Q: What does transition-state theory on r2SCAN+rVV10 give for the reaction O-WCl4* + H2O → O-WCl3(OH)* + HCl (co-reactant's ligand exchange; following O-H* + WCl5 → O-WCl4* + HCl; the grafted W is bonded to one O of the surface) on hydroxyl-terminated α-Al2O3(0001), 15.3 bridging OH per nm² (1.37 nm² surface cell) (remark: this method missed its lab check on barriers)?
A: The log10 of the rate constant of crossing the barrier in s⁻¹ (from the adsorbed state, 300 °C) is 5.1 and the log10 of the rate constant of crossing the barrier in s⁻¹ (from the adsorbed state, 400 °C) is 6.1.

Task: estimate the r2SCAN+rVV10 result for Co(CO)3(NO)/Si(111):H, with each top-layer Si bonded to a single H (associative (non-dissociative) adsorption at 0.87 nm⁻²).
Answer: deformation energy of the surface 0.00 eV, deformation energy of the adsorbate 0.00 eV, interaction energy of the deformed adsorbate and surface -0.28 eV and nonlocal dispersion term of the adsorption energy -0.23 eV